Computed values

At the r²SCAN+rVV10 level, 6-atom Ag cluster supported on α-cristobalite SiO₂(101) with a single-silanol density of 4.9 nm⁻² (most stable configuration found, no reaction with the surface) (remark: this method missed its lab check) shows a binding energy per atom against isolated adatoms (positive if bound) of 1.41 eV, an energy to detach one atom as an isolated adatom of 2.18 eV, an energy per atom relative to the bulk metal of 1.35 eV, a binding energy per atom against free atoms (positive if bound) of 1.82 eV, an energy to split into adsorbed clusters of 4 and 2 atoms of 1.81 eV and an energy to split into adsorbed clusters of 3 and 3 atoms of 2.74 eV. According to r²SCAN with HSE06 band edges, P substituting for O (PO) in alpha-quartz GeO₂ [P3₁21, No. 152] (remark: a further charge may be stable; this method missed its lab check) has a highest stable charge of 5 e and a lowest stable charge of -1 e.